Q: What does rev-vdW-DF2 give for an ordered monolayer of the amine C18H39N (R-NH2 → RNH2*, R = octadecyl) on bare Cu(100) substrate (packing density 5.26 molecules/nm², 2 per supercell) (remark: not checked against measurements)?
A: The bare-surface work function Φ$_0$ is 4.82 eV.

Q: What does BEEF-vdW on rev-vdW-DF2 geometries give for an ordered monolayer of the thiol C4H10S (R-SH → RS* + ½ H2, R = butyl) on bare Au(111) substrate (packing density 5.49 molecules/nm², 2 per supercell) (remark: not checked against measurements; without the herringbone reconstruction)?
A: The bare-surface work function Φ$_0$ is 5.37 eV.